AlAs in F-43m, recoiling Al atom, bonded to 4 As, 144-atom cell at 0 K, kicked along [0.27 -0.77 1], 48° from pointing at a bonded neighbour, on a line that passes 1.0 Å from the Al atom 3.9 Å ahead; r²SCAN molecular dynamics (remark: not checked against measurements); excess energy of the relaxed damaged cell over the undamaged cell following a recoil of 10.9 eV 5.43 eV; excess energy of the relaxed damaged cell over the undamaged cell following a recoil of 11.9 eV 5.43 eV
AlSb in F$\bar{4}$3m, #216, knocked-on antimony atom, single 17.2 eV recoil along [-0.2 -1 -0.57] in a 144-atom cell at 0 K, 4-fold Al coordination, launched 29° from the vector to a bonded neighbour, initial line of flight passing 1.3 Å from the Al atom 2.3 Å ahead; DFT (r2SCAN) (remark: not checked against measurements); E$_{stored}$ (relaxed defect configuration) 4.64 eV
GaSb in F-43m, recoiling Ga atom, bonded to 4 Sb, 144-atom cell at 0 K, kicked along [0.34 0.92 -1], 49° from pointing at a bonded neighbour, on a line that passes 1.1 Å from the Ga atom 4.2 Å ahead; r²SCAN molecular dynamics (remark: not checked against measurements); excess energy of the relaxed damaged cell over the undamaged cell following a recoil of 6.91 eV 4.08 eV
BN in F$\bar{4}$3m, #216, knocked-on nitrogen atom, E$_{recoil}$ = 32.6 eV, single run, T = 0 K, N = 184 atoms, CN = 4 (B), PKA direction [0.75 0.4 1], 54° off the PKA→B bond vector, impact parameter b = 0.9 Å to N 2.4 Å ahead; HSE06 on r²SCAN geometries (remark: not checked against measurements); E$_{stored}$ (relaxed defect configuration) 14.52 eV